Computed values

According to r²SCAN on HSE06 geometries, Ti on Hf's site in HfZrO4 (space group Pc) (polar orthorhombic phase, Hf and Zr in alternate (001) planes, charge +1, spin 1/2, about C1 symmetry, nucleus: O with 1 Hf at 2.13 Å, 1 Ti at 2.14 Å, 1 O at 2.29 Å and 1 Zr at 2.29 Å, with the most spin) (remark: a lower, rearranged state exists; in a test radical the isotropic part was over 25% off the all-electron value) has an isotropic ¹⁷O hyperfine coupling a of -84.5 MHz and an axial ¹⁷O hyperfine coupling b (A∥ = a + 2b) of -85.9 MHz.
At the PBEsol on HSE06 geometries level, the V_O–V_Ti center in anatase (TiO2) (charge -1, spin 1/2, about Cs symmetry, nucleus: O with 2 Ti at 1.98 Å, with the most spin) (remark: this charge is never the stable one) shows an isotropic ¹⁷O hyperfine coupling a of -25.0 MHz, an axial ¹⁷O hyperfine coupling b (A∥ = a + 2b) of -104 MHz, a quadrupole coupling eQVzz/h of ¹⁷O of -11.6 MHz and a net spin on the atom (in its Voronoi cell) of 0.725 electrons.
According to PBEsol on HSE06 geometries, F on O's site next to Sn on Si's site in α-quartz SiO2 (space group P3221) (charge 0, spin 1/2, about C1 symmetry, nucleus: O with 1 Si at 1.59 Å and 1 Sn at 1.93 Å, 1.93 Å from the atom with the most spin) has an isotropic ¹⁷O hyperfine coupling a of -76.0 MHz, an axial ¹⁷O hyperfine coupling b (A∥ = a + 2b) of -18.1 MHz, a quadrupole coupling eQVzz/h of ¹⁷O of -5.12 MHz and a net spin on the atom (in its Voronoi cell) of 0.114 electrons.
According to r²SCAN on HSE06 geometries, the Al_Hf–V_O center in monoclinic HfO2 (space group P2_1/c, no. 14) (charge +2, spin 1/2, on the O site with 3 Hf at a mean 2.08 Å, about C1 symmetry, nucleus: O with 1 Al at 1.86 Å and 1 Hf at 2.13 Å, with the most spin) (remark: in a test radical the isotropic part was over 25% off the all-electron value) has an isotropic ¹⁷O hyperfine coupling a of -96.3 MHz and an axial ¹⁷O hyperfine coupling b (A∥ = a + 2b) of -115 MHz.
According to PBEsol on HSE06 geometries, the Ge_In–N_O center in cubic In2O3 (charge +1, spin 1/2, on the In site with 6 O at a mean 2.18 Å, about C1 symmetry, nucleus: O with 4 In at 2.14 to 2.23 Å, 2.85 Å from the atom with the most spin) (remark: this charge is never the stable one) has an isotropic ¹⁷O hyperfine coupling a of -6.60 MHz, an axial ¹⁷O hyperfine coupling b (A∥ = a + 2b) of -9.81 MHz, a quadrupole coupling eQVzz/h of ¹⁷O of 0.84 MHz and a net spin on the atom (in its Voronoi cell) of 0.059 electrons.
According to r²SCAN on HSE06 geometries, interstitial O in cubic Y2O3 (space group Ia-3) (charge +1, spin 1/2, about C1 symmetry, nucleus: O with 4 Y at 2.25 to 2.32 Å, 2.75 Å from the atom with the most spin) (remark: in a test radical the isotropic part was over 25% off the all-electron value) has an isotropic ¹⁷O hyperfine coupling a of -3.68 MHz and an axial ¹⁷O hyperfine coupling b (A∥ = a + 2b) of -5.84 MHz.
At the r²SCAN on HSE06 geometries level, the F_O–V_Sn center in rutile SnO2 (charge -2, spin 1/2, about C1 symmetry, nucleus: O with 3 Sn at 2.07 to 2.08 Å, 2.63 Å from the atom with the most spin) (remark: in a test radical the isotropic part was over 25% off the all-electron value) shows an isotropic ¹⁷O hyperfine coupling a of -15.9 MHz and an axial ¹⁷O hyperfine coupling b (A∥ = a + 2b) of -14.6 MHz.
According to PBEsol on HSE06 geometries, the V_O–V_O center in quartz-type GeO2 (charge -1, spin 1/2, about C2 symmetry, nucleus: O with 2 Ge at 1.73 to 1.75 Å, 3.57 Å from the atom with the most spin, mean of 2 alike) has an isotropic ¹⁷O hyperfine coupling a of -9.50 MHz, an axial ¹⁷O hyperfine coupling b (A∥ = a + 2b) of -0.16 MHz, a quadrupole coupling eQVzz/h of ¹⁷O of -7.40 MHz and a net spin on the atom (in its Voronoi cell) of 0.005 electrons.
At the HSE06 level, Si on Ga's site next to interstitial O in β-Ga2O3 (space group C2/m) (charge 0, spin 1/2, on the Ga site with 4 O at a mean 1.84 Å, about C1 symmetry, nucleus: O with 1 Si at 1.70 Å, part of the defect and with the most spin) (remark: this charge is never the stable one) shows an isotropic ¹⁷O hyperfine coupling a of -40.5 MHz, an axial ¹⁷O hyperfine coupling b (A∥ = a + 2b) of -113 MHz, a quadrupole coupling eQVzz/h of ¹⁷O of -9.21 MHz, a field-gradient asymmetry η of 0.56, a net spin on the atom (in its Voronoi cell) of 0.662 electrons and a net s spin on the atom (in its PAW sphere) of 0.010 electrons.
At the HSE06 level, Al_Zr in baddeleyite (ZrO2) (charge +1, spin 1, about C1 symmetry, nucleus: O with 3 Zr at 2.15 to 2.23 Å, 2.6 Å from the atom with the most spin) (remark: a lower, rearranged state exists) shows an isotropic ¹⁷O hyperfine coupling a of -25.0 MHz, an axial ¹⁷O hyperfine coupling b (A∥ = a + 2b) of -60.0 MHz, a quadrupole coupling eQVzz/h of ¹⁷O of -12.9 MHz, a field-gradient asymmetry η of 0.03, a net spin on the atom (in its Voronoi cell) of 0.782 electrons and a net s spin on the atom (in its PAW sphere) of 0.012 electrons.
According to DD-PBE0 on HSE06 geometries, the N_Si–O_i center in Si-I (charge 0, spin 1/2, about C1 symmetry, nucleus: O with 2 Si at 1.62 to 1.64 Å, part of the defect, 3.65 Å from the atom with the most spin) has an isotropic ¹⁷O hyperfine coupling a of -2.24 MHz, an axial ¹⁷O hyperfine coupling b (A∥ = a + 2b) of -0.77 MHz, a quadrupole coupling eQVzz/h of ¹⁷O of -4.95 MHz and a net spin on the atom (in its Voronoi cell) of 0.008 electrons.
At the HSE06 level, the H_i–H_i center in alpha-Al2O3 (space group R-3c, no. 167) (charge -1, spin 1/2, about C1 symmetry, nucleus: O with 4 Al at 1.88 to 1.98 Å and 1 H at 2.01 Å, 2.01 Å from the atom with the most spin) (remark: this charge is never the stable one) shows an isotropic ¹⁷O hyperfine coupling a of -40.6 MHz, an axial ¹⁷O hyperfine coupling b (A∥ = a + 2b) of -9.96 MHz, a quadrupole coupling eQVzz/h of ¹⁷O of 2.33 MHz, a field-gradient asymmetry η of 0.58, a net spin on the atom (in its Voronoi cell) of 0.054 electrons and a net s spin on the atom (in its PAW sphere) of 0.005 electrons.
According to DD-PBE0 on HSE06 geometries, the Li_Zn–V_Zn center in zincite (ZnO) (charge -2, spin 1/2, about C1 symmetry, nucleus: O with 2 Zn at 1.97 Å and 1 Li at 1.98 Å, with the most spin) has an isotropic ¹⁷O hyperfine coupling a of -50.8 MHz, an axial ¹⁷O hyperfine coupling b (A∥ = a + 2b) of -132 MHz, a quadrupole coupling eQVzz/h of ¹⁷O of -14.5 MHz and a net spin on the atom (in its Voronoi cell) of 0.906 electrons.
At the PBEsol on HSE06 geometries level, O_i in alpha-GaN (charge -1, spin 1/2, about Cs symmetry, nucleus: O with 3 Ga at 1.80 to 2.11 Å, part of the defect, 2.1 Å from the atom with the most spin) (remark: this charge is never the stable one) shows an isotropic ¹⁷O hyperfine coupling a of -70.4 MHz, an axial ¹⁷O hyperfine coupling b (A∥ = a + 2b) of -44.9 MHz and a net spin on the atom (in its Voronoi cell) of 0.276 electrons.
At the HSE06 level, Fe_Si in sinoite (Si2N2O) (charge 0, spin 2, about C1 symmetry, nucleus: O with 1 Si at 1.62 Å and 1 Fe at 1.77 Å, 1.77 Å from the atom with the most spin) shows an isotropic ¹⁷O hyperfine coupling a of -12.2 MHz, an axial ¹⁷O hyperfine coupling b (A∥ = a + 2b) of 3.40 MHz, a quadrupole coupling eQVzz/h of ¹⁷O of -4.28 MHz, a field-gradient asymmetry η of 0.07, a net spin on the atom (in its Voronoi cell) of 0.138 electrons and a net s spin on the atom (in its PAW sphere) of 0.006 electrons.
According to DD-PBE0 on HSE06 geometries, the V_Mg–H_i center in MgO (space group Fm-3m, no. 225) (charge +1, spin 1, about Cs symmetry, nucleus: O with 5 Mg at 2.12 to 2.24 Å, with the most spin) (remark: HSE06, which gave the structure, may spread the hole too far) has an isotropic ¹⁷O hyperfine coupling a of -25.5 MHz, an axial ¹⁷O hyperfine coupling b (A∥ = a + 2b) of -61.0 MHz, a quadrupole coupling eQVzz/h of ¹⁷O of -15.6 MHz and a net spin on the atom (in its Voronoi cell) of 0.831 electrons.
At the HSE06 level, N_O in InGaZnO4 (space group P2/m, no. 10) (Ga and Zn ordered in rows, charge 0, spin 1/2, on the O site with 2 Ga and 2 Zn at a mean 2.03 Å, about Cs symmetry, nucleus: O with 1 Ga at 1.95 Å and 3 In at 2.20 to 2.22 Å, 2.83 Å from the atom with the most spin, mean of 2 alike) shows an isotropic ¹⁷O hyperfine coupling a of -6.59 MHz, an axial ¹⁷O hyperfine coupling b (A∥ = a + 2b) of -4.11 MHz, a quadrupole coupling eQVzz/h of ¹⁷O of -1.41 MHz, a field-gradient asymmetry η of 0.17, a net spin on the atom (in its Voronoi cell) of 0.022 electrons and a net s spin on the atom (in its PAW sphere) of 0.001 electrons.
At the PBEsol on HSE06 geometries level, a vacancy of Hf in HfSiO4 (space group I41/amd) (charge +2, spin 1, about C2 symmetry, nucleus: O with 1 Si at 1.60 Å and 2 Hf at 2.14 to 2.29 Å, 2.78 Å from the atom with the most spin, mean of 2 alike) (remark: the state is in doubt) shows an isotropic ¹⁷O hyperfine coupling a of -0.58 MHz, an axial ¹⁷O hyperfine coupling b (A∥ = a + 2b) of -3.82 MHz, a quadrupole coupling eQVzz/h of ¹⁷O of -2.22 MHz and a net spin on the atom (in its Voronoi cell) of 0.046 electrons.